{"compound": "GaN", "space_group": "P63mc", "system": "wurtzite structure, in biaxial tension in (10-10), equal strains in the plane, free along its normal", "method": "r2SCAN meta-GGA", "length of the most stretched Ga–N bond at 10% biaxial strain [Å]": 2.138, "length of the most stretched Ga–N bond at 12% biaxial strain [Å]": 2.193}